DFT results

Pb3Cd2Se5 [C2/m], +1% biaxial strain in the (001) plane by MACE-MPA-0 (machine-learned potential) => E_strain 1.447 meV atom⁻¹, avg. in-plane stress (+ = tension) 0.829 GPa
cubic double perovskite MoZnSr2O6, under biaxial strain of +2.25% in the (110) plane by MACE-MPA-0 (machine-learned potential) => E_strain 9.247 meV atom⁻¹, avg. in-plane stress (+ = tension) 4.890 GPa